DFT results

DFT-LDA run on MgCN2 [R-3m] finished: mean clamped-ion dielectric constant = 3.363, n_avg (long-wavelength limit, mean over directions) = 1.834, birefringence n∥ − n⊥ relative to the optic axis = 0.541
GGA-PBEsol run on Cd6Te5Se [P31m] (remark: doubtful) finished: mean clamped-ion dielectric constant = 8.627, average lattice thermal conductivity at 300 K = 4.088 W/m-K, lattice thermal conductivity perpendicular to the c axis at 300 K = 3.980 W/m-K, lattice contribution to the c-axis thermal conductivity at 300 K = 4.303 W/m-K, average κL at 300 K (isotopically pure) = 4.127 W/m-K, n_avg (long-wavelength limit, mean over directions) = 2.937
AM05 run on CaAcGaO4 [I4mm] finished: mean clamped-ion dielectric constant = 4.389, n_avg (long-wavelength limit, mean over directions) = 2.095, birefringence n∥ − n⊥ relative to the optic axis = 0.010
r²SCAN+D3(BJ)-ATM run on Y4Te3Se4 [C2/m] finished: mean clamped-ion dielectric constant = 7.594, n_avg (long-wavelength limit, mean over directions) = 2.756
r²SCAN+D3(BJ) run on Ga4SiGeSe2 [I-4] (remark: doubtful) finished: mean clamped-ion dielectric constant = 11.45, n_avg (long-wavelength limit, mean over directions) = 3.384
r²SCAN+D3(BJ) run on MgCd4Te3S2 [Cm] (remark: doubtful) finished: mean clamped-ion dielectric constant = 6.264, n_avg (long-wavelength limit, mean over directions) = 2.503
r²SCAN run on NaRbBi2Se4 [C2], with the lattice vectors of NaRbBi2S4 (remark: doubtful) finished: mean clamped-ion dielectric constant = 8.083, n_avg (long-wavelength limit, mean over directions) = 2.843
AK13 run on BaTiO3 [R-3] finished: mean clamped-ion dielectric constant = 4.448, n_avg (long-wavelength limit, mean over directions) = 2.109, birefringence n∥ − n⊥ relative to the optic axis = -0.172 [experiment: BaTiO3 (P4mm): electronic permittivity = 5.8 (square of refractive index), refractive index = 2.4 (average), size of the birefringence = 0.097 (single crystal, at 450 nm)]
GGA-PBEsol run on chalcopyrite AgAlSe2 [I-42d], +2% uniaxial strain along [100], other dimensions held (remark: doubtful) finished: mean clamped-ion dielectric constant = 7.396, n_avg (long-wavelength limit, mean over directions) = 2.720 [experiment: unstrained AgAlSe2 (chalcopyrite, I-42d): refractive index = 2.47]
GGA-PBEsol run on Al2NP [Pmc21] (remark: doubtful) finished: mean clamped-ion dielectric constant = 7.850, n_avg (long-wavelength limit, mean over directions) = 2.802
r²SCAN run on Tl3In2Cl2Br3 [Cm] finished: mean clamped-ion dielectric constant = 4.800, n_avg (long-wavelength limit, mean over directions) = 2.191
HLE16 run on chalcopyrite AgAlTe2, -1.6% strain applied along the [110] axis finished: mean clamped-ion dielectric constant = 6.212, n_avg (long-wavelength limit, mean over directions) = 2.492
GGA-PBEsol run on bixbyite In2O3 [Ia-3], +2.4% biaxial strain in the (001) plane, other dimensions held (remark: doubtful) finished: mean clamped-ion dielectric constant = 5.197, n_avg (long-wavelength limit, mean over directions) = 2.280 [experiment: unstrained In2O3 (Ia-3): electronic permittivity = 3.95; unstrained In2O3 (cubic, Ia-3): refractive index = 2.093 (at 589 nm)]
r²SCAN run on ScB3N4 [Pm] (remark: doubtful) finished: mean clamped-ion dielectric constant = 6.354, n_avg (long-wavelength limit, mean over directions) = 2.521
GGA-PBEsol run on Ba4P2ClBr [P2/m] (remark: doubtful) finished: mean clamped-ion dielectric constant = 5.903, n_avg (long-wavelength limit, mean over directions) = 2.430
GGA-PBEsol run on CsAlF4 [P4/mmm] finished: mean clamped-ion dielectric constant = 2.286, n_avg (long-wavelength limit, mean over directions) = 1.512, birefringence n∥ − n⊥ relative to the optic axis = -0.028